4-atom W cluster on CH₃-covered Si(111) with full coverage of one CH₃ on each top-layer Si atom, lowest total energy among the structures sampled, no cluster-surface reaction / DFT (PBEsol) (remark: the same calculation in r2SCAN+rVV10 missed its lab check; the intact adatom is only metastable; rests on an intact structure that is metastable against reacting with the surface) / Eb/n relative to isolated adatoms (positive = attractive) 4.28 eV
Zn_2 supported on hydroxylated α-Al₂O₃ (0001) with 15.3 bridging OH/nm², lowest total energy among the structures sampled, no cluster-surface reaction / DFT (PBEsol) (remark: the same calculation in r2SCAN+rVV10 missed its lab check) / Eb/n relative to isolated adatoms (positive = attractive) 0.04 eV / adatom detachment energy (one atom, final state an isolated adatom) 0.09 eV / formation energy per atom with respect to bulk metal 1.40 eV / binding energy per atom relative to free atoms (positive = bound) 0.18 eV
cluster of 4 Fe atoms on Ag(111), lowest total energy among the structures sampled, no cluster-surface reaction / RPBE (remark: the same calculation in r2SCAN+rVV10 missed its lab check) / Eb/n relative to isolated adatoms (positive = attractive) 0.92 eV / adatom detachment energy (one atom, final state an isolated adatom) 1.35 eV / formation energy per atom with respect to bulk metal 1.55 eV / binding energy per atom relative to free atoms (positive = bound) 2.72 eV / energy to split into supported clusters of 2 and 2 atoms 1.99 eV
1T-HfS₂-monolayer-supported Mg6 cluster, lowest total energy among the structures sampled, no cluster-surface reaction / rev-vdW-DF2 (remark: the same calculation in r2SCAN+rVV10 missed its lab check) / Eb/n relative to isolated adatoms (positive = attractive) -0.14 eV / adatom detachment energy (one atom, final state an isolated adatom) -0.21 eV / formation energy per atom with respect to bulk metal 0.17 eV / binding energy per atom relative to free atoms (positive = bound) 1.20 eV / energy to split into supported clusters of 4 and 2 atoms 0.19 eV / energy to split into supported clusters of 3 and 3 atoms -0.01 eV
Ag_4 on a bare (110)-oriented rutile TiO₂ substrate, lowest total energy among the structures sampled, no cluster-surface reaction / DFT (PBEsol) (remark: the same calculation in r2SCAN+rVV10 missed its lab check; depends on the slab's thickness) / Eb/n relative to isolated adatoms (positive = attractive) 0.90 eV / adatom detachment energy (one atom, final state an isolated adatom) 0.73 eV / formation energy per atom with respect to bulk metal 1.25 eV / binding energy per atom relative to free atoms (positive = bound) 1.83 eV / energy to split into supported clusters of 2 and 2 atoms 0.59 eV
a 6-atom Nb cluster on monolayer MoSe2, lowest form found, unreacted with the surface / r²SCAN+rVV10 (remark: this method missed its lab check) / Eb/n relative to isolated adatoms (positive = attractive) 2.25 eV / adatom detachment energy (one atom, final state an isolated adatom) 3.17 eV / formation energy per atom with respect to bulk metal 2.34 eV / binding energy per atom relative to free atoms (positive = bound) 4.42 eV / energy to split into supported clusters of 3 and 3 atoms 4.30 eV
supported Nb_4 cluster on bare ZrN(100), lowest total energy among the structures sampled, no cluster-surface reaction / r²SCAN+rVV10 (remark: this method missed its lab check) / Eb/n relative to isolated adatoms (positive = attractive) 1.55 eV / adatom detachment energy (one atom, final state an isolated adatom) 2.92 eV / formation energy per atom with respect to bulk metal 1.34 eV / binding energy per atom relative to free atoms (positive = bound) 5.42 eV / energy to split into supported clusters of 2 and 2 atoms 2.38 eV
In4 supported on 4H-SiC(0001) with one H bonded to every surface Si atom, lowest total energy among the structures sampled, no cluster-surface reaction / DFT (PBEsol) (remark: the same calculation in r2SCAN+rVV10 missed its lab check; a larger cell may hold a lower, longer shape) / Eb/n relative to isolated adatoms (positive = attractive) 1.05 eV / adatom detachment energy (one atom, final state an isolated adatom) 2.08 eV / binding energy per atom relative to free atoms (positive = bound) 1.54 eV / energy to split into supported clusters of 2 and 2 atoms 2.24 eV